crystal & space group & method & E_mix (ref. K2LiSb and Cs2LiSb, both Cmcm) [meV/atom] \\
\hline
CsKLiSb & P21/m & hybrid DFT (HSE06) & -0.083 \\